With r2SCAN, we obtain for SnGe₂Si(211) in I4̄2d (remark: may be polar) an E_surf of 1.09 J m⁻².
With r2SCAN, we obtain for SrPdGe₃(110) in I4mm an E_surf of 0.82 J m⁻².
With r2SCAN, we obtain for LuAu₂(110) in I4/mmm an E_surf of 1.11 J m⁻².
Calculations on Sc₅Ge₃(112̄2) in P6₃/mcm with PBEsol yield an E_surf of 1.52 J m⁻².
With r2SCAN, we obtain for Bi₁₆HfO₁₉(SO₃)₇(011̄) in P1 an E_surf of 0.47 J m⁻².
With r2SCAN+rVV10, we obtain for the (101) surface of LaCoSb2 in P4/nmm an E_surf of 0.99 J m⁻².
Calculations on Ni₃RhGe₄(101̄) in Pm (without spin polarization) with r2SCAN yield an E_surf of 1.58 J m⁻².
With r2SCAN, we obtain for BaNb₂V₂O₁₁(0001) in R3̄m (terminated at a different atomic plane) (remark: may be polar) an E_surf of 1.70 J m⁻².
With r2SCAN+rVV10, we obtain for CuMg₂InTe₄(102) in I4̄2m an E_surf of 0.48 J m⁻².
With r2SCAN, we obtain for HfVGe(114) in I4/mmm an E_surf of 2.18 J m⁻².
Calculations on the (11-1) surface of Hf8ON2 in C2/m with r2SCAN+rVV10 yield an E_surf of 2.49 J m⁻².
With r2SCAN, we obtain for Sr₃La₄O₉(110) in Cc an E_surf of 0.98 J m⁻².
Calculations on Nd₃N₂SeBr(100) in Pnma with r2SCAN+D4 yield an E_surf of 0.52 J m⁻².
Calculations on Ca₂Ni₂Cu(001) in Immm (without spin polarization) with r2SCAN yield an E_surf of 0.78 J m⁻².
Calculations on Ag₂CuSbTe₄(211) in I4̄2m with r2SCAN yield an E_surf of 0.24 J m⁻².
Calculations on Cd₂SnGeN₄(120) in Pmn2₁ with r2SCAN yield an E_surf of 1.33 J m⁻².